DFT results

* Si, Te at a substitutional site next to N at a substitutional site (TeSi–NSi), charge +1, C3v symmetry, local vibrational mode: the only one, 2-fold degenerate: r2SCAN harmonic wavenumber shift Δν for ¹⁵N-for-¹⁴N substitution at the defect's nitrogen atom -17.7 1/cm
* 4H-SiC in P63mc, Ti on Si's site next to interstitial N, 4H polytype, charge -1, Cs symmetry, local vibrational mode: the 3rd highest of 4, mostly of atoms other than the defect's N: r2SCAN Δν_harm (¹²C→¹³C, one C at 1.38 Å from defect N) -29.5 1/cm